DFT results

Within LDA, the (100) surface of CsInSe3 (P21/c) (8.0 Å film) (remark: doubtful: it includes the strain energy of another functional's geometry) is found to have a γ<sub>surf</sub> of 0.1 J/m2.
The (110) surface plane of HP3-SiS<sub>2</sub> (6.0-Å-thick slab) was studied in PBE, where its γ<sub>surf</sub> equals 0.6 J/m2.
The (001) surface plane of low cristobalite (SiO<sub>2</sub>) (7.0-Å-thick slab) was studied in rev-vdW-DF2 (remark: doubtful: it includes the strain energy of another functional's geometry), where its γ<sub>surf</sub> equals 2.0 J/m2. Experimentally, SiO2 (phase not stated) has a mean surface energy of 0.287 J/m².
Within PET-OMAD-S (machine-learned potential), the (010) surface plane of AgCuS (Pnma, no. 62) (4.0-Å-thick slab) is found to have a γ<sub>surf</sub> of 0.4 J/m2.
Within PBEsol, the (11-20) surface plane of InAlAsSb (R3m, no. 160) (8.7-Å-thick slab) is found to have a γ<sub>surf</sub> of 0.6 J/m2.
Within RPBE, the (100) surface plane of tetragonal HfO<sub>2</sub> (7.2-Å-thick slab) (remark: doubtful: it includes the strain energy of another functional's geometry) is found to have a γ<sub>surf</sub> of 0.7 J/m2.
The (101) surface plane of InTe (I4/mcm, no. 140) (5.4-Å-thick slab) was studied in r2SCAN (remark: doubtful: it includes the strain energy of another functional's geometry), where its γ<sub>surf</sub> equals 0.2 J/m2.
The (111) surface of CoPd3 (Pm-3m) (4.5 Å film) was studied in LDA (VWN) (remark: doubtful: it includes the strain energy of another functional's geometry), where its γ<sub>surf</sub> equals 1.9 J/m2.
Within RPBE, the (100) surface plane of CaMnSi (P4/nmm, no. 129) (5.9-Å-thick slab) (remark: doubtful: it includes the strain energy of another functional's geometry) is found to have a γ<sub>surf</sub> of 1.2 J/m2.
Within PBEsol, the (110) surface of VNiSi (F-43m) (9.6 Å film) is found to have a γ<sub>surf</sub> of 2.2 J/m2.
The (10-10) surface plane of Al<sub>5</sub>GaN<sub>6</sub> (P31m, no. 157) (4.7-Å-thick slab) was studied in SevenNet-l3i5+D3(BJ) (machine-learned potential), where its γ<sub>surf</sub> equals 2.7 J/m2.
The (100) surface plane of SrCu<sub>2</sub>Sb<sub>2</sub> (P4/nmm, no. 129) (6.8-Å-thick slab) was studied in r2SCAN, where its γ<sub>surf</sub> equals 0.6 J/m2.
The (100) surface plane of W<sub>2</sub>Mo<sub>3</sub> (C2/m, no. 12) (6.4-Å-thick slab) was studied in PET-OMat-S (machine-learned potential), where its γ<sub>surf</sub> equals 3.0 J/m2.
The (110) surface plane of zinc-blende GaBi (13.4-Å-thick slab) was studied in CHGNet 0.3.0 (machine-learned potential), where its γ<sub>surf</sub> equals 0.2 J/m2.
Within optB86b-vdW, the (111) surface plane of L12 HfRh<sub>3</sub> (9.1-Å-thick slab) (remark: doubtful: it includes the strain energy of another functional's geometry) is found to have a γ<sub>surf</sub> of 2.5 J/m2.
The (100) surface plane of Ga<sub>2</sub>AlPAs<sub>2</sub> (I-4m2, no. 119) (4.0-Å-thick slab) was studied in PBE (remark: doubtful: it includes the strain energy of another functional's geometry), where its γ<sub>surf</sub> equals 0.6 J/m2.
The (11-20) surface plane of Ga<sub>4</sub>AlP<sub>5</sub> (R3m, no. 160) (5.8-Å-thick slab) was studied in PET-OMat-S (machine-learned potential), where its γ<sub>surf</sub> equals 0.8 J/m2.
Within RPBE, the (100) surface plane of InGaN<sub>2</sub> (Pmn2<sub>1</sub>, no. 31) (6.7-Å-thick slab) (remark: doubtful: it includes the strain energy of another functional's geometry) is found to have a γ<sub>surf</sub> of 1.2 J/m2.
Within PET-OMat-S (machine-learned potential), the (100) surface of Sr2ZrTiO6 (I4/m) (11.4 Å film) is found to have a γ<sub>surf</sub> of 0.9 J/m2.
Within LDA, the (100) surface of MgBi2O6 (P42/mnm) (7.3 Å film) (remark: doubtful: it includes the strain energy of another functional's geometry) is found to have a γ<sub>surf</sub> of 1.3 J/m2.
The (010) surface plane of Sn<sub>2</sub>Sb<sub>2</sub>SeTe<sub>4</sub> (Cm, no. 8) (12.2-Å-thick slab) was studied in r2SCAN (remark: doubtful: it includes the strain energy of another functional's geometry), where its γ<sub>surf</sub> equals 0.2 J/m2.
The (101) surface plane of Bi<sub>2</sub>O<sub>2</sub>Se (I4/mmm, no. 139) (7.5-Å-thick slab) was studied in SevenNet-0+D3(BJ) (machine-learned potential), where its γ<sub>surf</sub> equals 0.7 J/m2.
Within PBEsol, the (001) surface plane of TaB (Cmcm, no. 63) (4.7-Å-thick slab) is found to have a γ<sub>surf</sub> of 3.8 J/m2.
The (110) surface plane of RuGe (Pm-3m, no. 221) (4.3-Å-thick slab) was studied in PET-OMat-S (machine-learned potential), where its γ<sub>surf</sub> equals 1.3 J/m2.
Within PBE, the (100) surface plane of D023-ZrGa<sub>3</sub> (6.0-Å-thick slab) is found to have a γ<sub>surf</sub> of 1.2 J/m2.
The (110) surface of ZrTiN2 (P4/mmm) (4.4 Å film) was studied in PBEsol, where its γ<sub>surf</sub> equals 1.5 J/m2.
The (100) surface of HfTiB2 (Pmn21) (9.4 Å film) was studied in PBE (remark: doubtful: it includes the strain energy of another functional's geometry), where its γ<sub>surf</sub> equals 2.9 J/m2.
Within PBE, the (010) surface of Zn2SSe (Cm) (3.9 Å film) (remark: doubtful: it includes the strain energy of another functional's geometry) is found to have a γ<sub>surf</sub> of 0.4 J/m2.
Within revPBE, the (100) surface plane of Pt<sub>2</sub>GeSi (Pmn2<sub>1</sub>, no. 31) (7.2-Å-thick slab) (remark: doubtful: it includes the strain energy of another functional's geometry) is found to have a γ<sub>surf</sub> of 1.2 J/m2.
The (11-20) surface plane of RuCuAl<sub>4</sub> (R-3m, no. 166) (8.2-Å-thick slab) was studied in PET-OMat-S (machine-learned potential), where its γ<sub>surf</sub> equals 1.3 J/m2.
The (11-20) surface plane of GeSi<sub>3</sub>C<sub>3</sub>Sn (R3m, no. 160) (8.4-Å-thick slab) was studied in MACE-MPA-0 (machine-learned potential), where its γ<sub>surf</sub> equals 1.0 J/m2.
The (100) surface plane of orthorhombic MgSiN<sub>2</sub> (7.9-Å-thick slab) was studied in PBE (remark: doubtful: it includes the strain energy of another functional's geometry), where its γ<sub>surf</sub> equals 2.0 J/m2.